[r²SCAN] cubic perovskite KPaO3: mean surface energy of the equilibrium morphology = 1.04 J/m2, dominant facet family's share of the equilibrium crystal shape (ECS) area = 69 %, degree of flatness of the equilibrium particle shape = 1, Wulff shape elongation = 1, degree of sphericity of the equilibrium crystal habit = 0.94, nanoparticle formation energy (size 5 nm) = -3.230 eV per atom
[r²SCAN] W5Ge3 [P4/nmm]: mean surface energy of the equilibrium morphology = 2.07 J/m2, dominant facet family's share of the equilibrium crystal shape (ECS) area = 38 %, degree of flatness of the equilibrium particle shape = 1.6, Wulff shape elongation = 1, degree of sphericity of the equilibrium crystal habit = 0.88, nanoparticle formation energy (size 5 nm) = 0.358 eV per atom
[GGA-PBEsol] Ac2GaAlO6 [Fm-3m]: mean surface energy of the equilibrium morphology = 1.40 J/m2, degree of flatness of the equilibrium particle shape = 1, Wulff shape elongation = 1, degree of sphericity of the equilibrium crystal habit = 0.97, nanoparticle formation energy (size 5 nm) = -2.947 eV per atom
[r2SCAN+rVV10] RbSi11P3 [P2/m]: mean surface energy of the equilibrium morphology = 0.71 J/m2, dominant facet family's share of the equilibrium crystal shape (ECS) area = 60 %, degree of flatness of the equilibrium particle shape = 2.77, Wulff shape elongation = 1.11, degree of sphericity of the equilibrium crystal habit = 0.74, nanoparticle formation energy (size 5 nm) = 0.016 eV per atom
[r2SCAN+rVV10] Na6Ba2SrTe6 [R-3]: mean surface energy of the equilibrium morphology = 0.32 J/m2, dominant facet family's share of the equilibrium crystal shape (ECS) area = 76 %, degree of flatness of the equilibrium particle shape = 1.27, Wulff shape elongation = 1, degree of sphericity of the equilibrium crystal habit = 0.84, nanoparticle formation energy (size 5 nm) = -1.385 eV per atom
[r²SCAN] Hf2TlB3 [P-6m2]: mean surface energy of the equilibrium morphology = 0.89 J/m2, dominant facet family's share of the equilibrium crystal shape (ECS) area = 73 %, degree of flatness of the equilibrium particle shape = 5.07, Wulff shape elongation = 1, degree of sphericity of the equilibrium crystal habit = 0.61, nanoparticle formation energy (size 5 nm) = -0.618 eV per atom
[r2SCAN+rVV10] Ag13Te [P3]: mean surface energy of the equilibrium morphology = 0.57 J/m2, dominant facet family's share of the equilibrium crystal shape (ECS) area = 61 %, degree of flatness of the equilibrium particle shape = 3.18, Wulff shape elongation = 1, degree of sphericity of the equilibrium crystal habit = 0.72, nanoparticle formation energy (size 5 nm) = 0.117 eV per atom
[r²SCAN] Zr2O3 [P-4m2]: mean surface energy of the equilibrium morphology = 1.68 J/m2, dominant facet family's share of the equilibrium crystal shape (ECS) area = 39 %, degree of flatness of the equilibrium particle shape = 1.12, Wulff shape elongation = 1, degree of sphericity of the equilibrium crystal habit = 0.94, nanoparticle formation energy (size 5 nm) = -3.233 eV per atom
[r²SCAN] LaVO4 [P21/c]: mean surface energy of the equilibrium morphology = 0.63 J/m2, dominant facet family's share of the equilibrium crystal shape (ECS) area = 46 %, degree of flatness of the equilibrium particle shape = 1.1, Wulff shape elongation = 1.49, degree of sphericity of the equilibrium crystal habit = 0.88, nanoparticle formation energy (size 5 nm) = -3.202 eV per atom
[r²SCAN] Ti8C2N3 [R-3m]: mean surface energy of the equilibrium morphology = 2.00 J/m2, dominant facet family's share of the equilibrium crystal shape (ECS) area = 94 %, degree of flatness of the equilibrium particle shape = 1.02, Wulff shape elongation = 1, degree of sphericity of the equilibrium crystal habit = 0.83, nanoparticle formation energy (size 5 nm) = -1.096 eV per atom
[r²SCAN] NaY3Sc4Si3Te [P4/nmm]: mean surface energy of the equilibrium morphology = 0.44 J/m2, dominant facet family's share of the equilibrium crystal shape (ECS) area = 72 %, degree of flatness of the equilibrium particle shape = 4.93, Wulff shape elongation = 1, degree of sphericity of the equilibrium crystal habit = 0.62, nanoparticle formation energy (size 5 nm) = -0.652 eV per atom
[r2SCAN+rVV10] Cs2SnS3 [C2/m]: mean surface energy of the equilibrium morphology = 0.23 J/m2, dominant facet family's share of the equilibrium crystal shape (ECS) area = 33 %, degree of flatness of the equilibrium particle shape = 1.2, Wulff shape elongation = 1.24, degree of sphericity of the equilibrium crystal habit = 0.89, nanoparticle formation energy (size 5 nm) = -1.091 eV per atom
[r²SCAN] monoclinic BaIrO3 [C2/m]: mean surface energy of the equilibrium morphology = 0.85 J/m2, dominant facet family's share of the equilibrium crystal shape (ECS) area = 33 %, degree of flatness of the equilibrium particle shape = 1.01, Wulff shape elongation = 1.33, degree of sphericity of the equilibrium crystal habit = 0.89, nanoparticle formation energy (size 5 nm) = -1.714 eV per atom
[r²SCAN] EuBO3 [P21/m]: mean surface energy of the equilibrium morphology = 0.66 J/m2, dominant facet family's share of the equilibrium crystal shape (ECS) area = 63 %, degree of flatness of the equilibrium particle shape = 1.4, Wulff shape elongation = 1.06, degree of sphericity of the equilibrium crystal habit = 0.80, nanoparticle formation energy (size 5 nm) = -2.900 eV per atom
[r2SCAN+rVV10] CsSc9In8Hf3Se24 [R-3m]: mean surface energy of the equilibrium morphology = 0.32 J/m2, dominant facet family's share of the equilibrium crystal shape (ECS) area = 58 %, degree of flatness of the equilibrium particle shape = 3.2, Wulff shape elongation = 1, degree of sphericity of the equilibrium crystal habit = 0.74, nanoparticle formation energy (size 5 nm) = -1.348 eV per atom
[r2SCAN+rVV10] CaPd3O7 [R-3]: mean surface energy of the equilibrium morphology = 0.93 J/m2, dominant facet family's share of the equilibrium crystal shape (ECS) area = 58 %, degree of flatness of the equilibrium particle shape = 3.32, Wulff shape elongation = 1, degree of sphericity of the equilibrium crystal habit = 0.74, nanoparticle formation energy (size 5 nm) = -0.890 eV per atom
[r2SCAN+U] 2H-YCuO2 [P63/mmc]: mean surface energy of the equilibrium morphology = 1.05 J/m2, dominant facet family's share of the equilibrium crystal shape (ECS) area = 58 %, degree of flatness of the equilibrium particle shape = 1, Wulff shape elongation = 1.58, degree of sphericity of the equilibrium crystal habit = 0.91, nanoparticle formation energy (size 5 nm) = -2.543 eV per atom
[r²SCAN] Ti10Sn2C9 [R-3m]: mean surface energy of the equilibrium morphology = 1.27 J/m2, dominant facet family's share of the equilibrium crystal shape (ECS) area = 66 %, degree of flatness of the equilibrium particle shape = 3.79, Wulff shape elongation = 1, nanoparticle formation energy (size 5 nm) = -0.708 eV per atom
[r²SCAN] ScHf3N4 [Pm-3m], face: (5 1 1): mean surface energy of the equilibrium morphology = 1.63 J/m2, dominant facet family's share of the equilibrium crystal shape (ECS) area = 98 %, degree of flatness of the equilibrium particle shape = 1, Wulff shape elongation = 1, degree of sphericity of the equilibrium crystal habit = 0.81, nanoparticle formation energy (size 5 nm) = -1.833 eV per atom
[r2SCAN+rVV10] Ba9Ga8C48 [P-6m2]: mean surface energy of the equilibrium morphology = 0.71 J/m2, dominant facet family's share of the equilibrium crystal shape (ECS) area = 75 %, degree of flatness of the equilibrium particle shape = 6.61, Wulff shape elongation = 1, degree of sphericity of the equilibrium crystal habit = 0.56, nanoparticle formation energy (size 5 nm) = -0.043 eV per atom
[r²SCAN] karelianite (V2O3): mean surface energy of the equilibrium morphology = 1.48 J/m2, dominant facet family's share of the equilibrium crystal shape (ECS) area = 41 %, degree of flatness of the equilibrium particle shape = 1, Wulff shape elongation = 1.02, degree of sphericity of the equilibrium crystal habit = 0.95, nanoparticle formation energy (size 5 nm) = -2.537 eV per atom
[r²SCAN] ThAsS [P4/nmm]: mean surface energy of the equilibrium morphology = 0.75 J/m2, dominant facet family's share of the equilibrium crystal shape (ECS) area = 40 %, degree of flatness of the equilibrium particle shape = 1.32, Wulff shape elongation = 1, degree of sphericity of the equilibrium crystal habit = 0.91, nanoparticle formation energy (size 5 nm) = -1.621 eV per atom
[r²SCAN] Mg2V4B9 [R-3m]: mean surface energy of the equilibrium morphology = 1.20 J/m2, dominant facet family's share of the equilibrium crystal shape (ECS) area = 64 %, degree of flatness of the equilibrium particle shape = 4.17, Wulff shape elongation = 1, degree of sphericity of the equilibrium crystal habit = 0.67, nanoparticle formation energy (size 5 nm) = -0.495 eV per atom
[r²SCAN] Cs3BiO3 [P213]: mean surface energy of the equilibrium morphology = 0.23 J/m2, degree of flatness of the equilibrium particle shape = 1, Wulff shape elongation = 1, nanoparticle formation energy (size 5 nm) = -1.429 eV per atom
[r²SCAN] Ti2HgO [P-3m1]: mean surface energy of the equilibrium morphology = 0.91 J/m2, dominant facet family's share of the equilibrium crystal shape (ECS) area = 36 %, degree of flatness of the equilibrium particle shape = 1.55, Wulff shape elongation = 1, degree of sphericity of the equilibrium crystal habit = 0.85, nanoparticle formation energy (size 5 nm) = -1.262 eV per atom
[r²SCAN] Hf5Ta2TlPbB10 [P3m1]: mean surface energy of the equilibrium morphology = 0.73 J/m2, dominant facet family's share of the equilibrium crystal shape (ECS) area = 81 %, Wulff shape elongation = 1
[r²SCAN] Ti7O6N3 [P-31m]: mean surface energy of the equilibrium morphology = 1.20 J/m2, dominant facet family's share of the equilibrium crystal shape (ECS) area = 82 %, degree of flatness of the equilibrium particle shape = 1.27, Wulff shape elongation = 1, degree of sphericity of the equilibrium crystal habit = 0.84, nanoparticle formation energy (size 5 nm) = -2.584 eV per atom
[r²SCAN] SrPdO3 [Pbca]: mean surface energy of the equilibrium morphology = 0.80 J/m2, dominant facet family's share of the equilibrium crystal shape (ECS) area = 48 %, degree of flatness of the equilibrium particle shape = 1.09, Wulff shape elongation = 3.06, degree of sphericity of the equilibrium crystal habit = 0.79, nanoparticle formation energy (size 5 nm) = -1.536 eV per atom
[r2SCAN+rVV10] KSc3S4 [R-3m]: mean surface energy of the equilibrium morphology = 0.63 J/m2, degree of flatness of the equilibrium particle shape = 1.11, Wulff shape elongation = 1, degree of sphericity of the equilibrium crystal habit = 0.83, nanoparticle formation energy (size 5 nm) = -1.988 eV per atom
[r²SCAN] Sc10C5Sb4HF [P3m1]: mean surface energy of the equilibrium morphology = 0.60 J/m2, dominant facet family's share of the equilibrium crystal shape (ECS) area = 65 %, degree of flatness of the equilibrium particle shape = 3.48, Wulff shape elongation = 1, degree of sphericity of the equilibrium crystal habit = 0.68, nanoparticle formation energy (size 5 nm) = -0.959 eV per atom
[r2SCAN+rVV10] chalcopyrite ZnSnP2 [I-42d]: mean surface energy of the equilibrium morphology = 1.00 J/m2, dominant facet family's share of the equilibrium crystal shape (ECS) area = 34 %, degree of flatness of the equilibrium particle shape = 1, Wulff shape elongation = 1.06, degree of sphericity of the equilibrium crystal habit = 0.97, nanoparticle formation energy (size 5 nm) = -0.091 eV per atom
[r²SCAN] Hg2Ti4N3 [P-3m1]: mean surface energy of the equilibrium morphology = 0.97 J/m2, dominant facet family's share of the equilibrium crystal shape (ECS) area = 65 %, degree of flatness of the equilibrium particle shape = 1.62, Wulff shape elongation = 1, degree of sphericity of the equilibrium crystal habit = 0.82, nanoparticle formation energy (size 5 nm) = -1.228 eV per atom